Computed values

Co9Ta2Ti (space group P-3m1), biaxially strained by -1.5% in the (0001) plane by DFT-HSE06 => computed band-gap energy 0.00 eV
Be2Li3NaS4 (space group Cm), pressurized to 8 GPa by DSH => computed band-gap energy 5.97 eV
Ag2Cl6KSb (space group R-3) by DFT-HSE06 => computed band-gap energy 4.18 eV
BeP2Si (space group Pna21) by DFT-HSE06 => computed band-gap energy 1.86 eV
AlBP2 (space group P-4m2), (001) in-plane biaxial strain of +1%, no out-of-plane cell relaxation by DFT-PBEsol => computed band-gap energy 0.62 eV
CdPb2S3 (space group Immm), (001) in-plane biaxial strain of +1.6%, no out-of-plane cell relaxation by GW (G0W0@r2SCAN) => computed band-gap energy 1.35 eV
CsI6In2La (space group R3) by HSE03 => computed band-gap energy 2.80 eV
Bi2O6SrZr (space group R-3) by DD-RSH-CAM => computed band-gap energy 4.71 eV
zircon-type LuO4V, uniaxial strain ε = -1% along [110] by DFT-HSE06 => computed band-gap energy 4.48 eV [experiment: unstrained LuO4V (I41/amd): band gap 3.8 eV (single crystal)]
MgGa2GeN4 (space group I-42m), -1% uniaxial strain along [001] by GLLB-SC => computed band-gap energy 3.67 eV
Sn3GeO8 (space group Immm) by HISS => computed band-gap energy 4.05 eV
HfNbFe (space group Imma) by DFT-r2SCAN => computed band-gap energy 0.00 eV
GeO4Sn (space group P21212) by DFT-r2SCAN => computed band-gap energy 2.22 eV
InO4Rh (space group P21/c) by HISS (remark: doubtful) => computed band-gap energy 1.06 eV
Al2SSi (space group I-42d) by DFT-HSE06 => computed band-gap energy 1.78 eV
In2MnZnF6 (space group Fm-3m), +2% biaxial strain in the (110) plane, other dimensions held by DFT-HSE06 => computed band-gap energy 3.81 eV